SrSc2In3 (space group P4/mmm, no. 123) was studied in PET-MAD-S 1.6 (machine-learned potential), where its Hill-averaged shear modulus G_H equals 15.27 GPa, its Young's modulus E in the Hill approximation equals 41.64 GPa, its second-order elastic constant C11 equals 54.16 GPa, its second-order elastic constant C12 equals 51.98 GPa, its second-order elastic constant C13 equals 44.17 GPa and its second-order elastic constant C33 equals 69.37 GPa.
Ta2VCo2Ni (space group C2/m, no. 12) was studied in r²SCAN (remark: without LO-TO splitting), where its ω_max(Γ) equals 358 cm^-1.